Calculated properties

We ran r²SCAN on Gd4IrIn in F-43m (remark: metallic, and in good metals electrons carry most of the heat) and found that its bulk over shear modulus is 2.28, its longitudinal sound speed is 3.29 km/s, its transverse sound speed is 1.73 km/s, its mean sound speed is 1.94 km/s, its Debye temperature is 192 K and its minimum lattice thermal conductivity is 0.42 W/(m K).
When La5Ni2Sn in I4/mcm is calculated with r²SCAN, the shear modulus is 6.2 GPa, the Young's modulus is 17.7 GPa, the Poisson ratio is 0.44, the density is 6.79 g/cm³, the hydrostatic bulk modulus is 47.0 GPa and the universal anisotropy index is 4.8.
We ran r2SCAN+rVV10 shifted to the HSE06 gap on C14H16N2O2S in P-1 and found that its refractive index at 589 nm (at 49° from c) is 1.74, its refractive index at 589 nm (at 48° from c) is 1.88 and its refractive index at 589 nm (at 24° from a) is 1.97.
We ran r²SCAN on MgO (magnesium monoxide) in P3m1 and found that its mean Bader basin volume (Mg) is 5.1 Å³ and its mean Bader basin volume (O) is 18.6 Å³.
We ran r²SCAN on Nb5Pt4Zn in P4/mmm and found that its plasma frequency is 5.64 eV, its rms Fermi velocity is 6.27 ×10⁵ m/s, its resistivity times mean free path is 10.5 ×10⁻¹⁶ Ω m², its lowest plasma frequency is 3.64 eV, its highest plasma frequency is 6.41 eV and its resistivity times mean free path along best axis is 8.36 ×10⁻¹⁶ Ω m².
We ran r²SCAN on Ag2Cr3TaS8 in P2/m and found that its energy above hull is 17 meV/atom, its cohesive energy is 4.29 eV/atom, its density is 4.99 g/cm³ and its formation energy with spin-orbit coupling is -0.871 eV/atom.
We ran r²SCAN on RuRh5Pt2 in I4/mmm and found that its nearest neighbours (Rh–Rh) is 2.66 Å, its nearest neighbours (Ru–Rh) is 2.66 Å and its nearest neighbours (Pt–Pt) is 2.70 Å.
We ran r2SCAN+rVV10 on C10H30N4NiO6 in P-1 and found that its mean Bader charge (N) is -1.13 e, its mean Bader charge (H) is 0.21 e, its mean Bader charge (Ni) is 1.24 e, its mean Bader charge (C) is 0.47 e and its mean Bader charge (O) is -1.28 e.
When Pd2GeSb in Pmc2_1 is calculated with r²SCAN, the electrons per atom (filled shells, Pd 4d) is 9.3, the band centre from the Fermi level (filled shells, Pd 4d) is -3.83 eV, the electrons per atom (filled shells, Ge 4s) is 1.6, the band centre from the Fermi level (filled shells, Ge 4s) is -8.58 eV, the electrons per atom (filled shells, Ge 4p) is 2.6 and the band centre from the Fermi level (filled shells, Ge 4p) is -3.64 eV.
We ran r²SCAN on YMgPdIn in F-43m and found that its energy of formation is -0.6 eV/atom.
When Na5PuO6 in C2/m is calculated with r²SCAN, the mean electron mass is 11.00 m_e.
When NbWO5 in C2/c is calculated with r2SCAN+U, the gap slope with pressure is -3.6 meV/GPa, the calculated gap slope with log volume is 0.67 eV, the log moment slope with log volume is 0.39 and the hydrostatic bulk modulus is 188 GPa.